Simulation summary

AuCuSn2 in P-3m1, (11-20) surface, 4.2 Å film by GGA-PBEsol → surface energy 0.82 J/m2
rock-salt TiC in Fm-3m, O substituting for C, 1 in 16 by GGA-PBEsol → density of states within about 0.4 eV of the Fermi level 0.193 states/eV per atom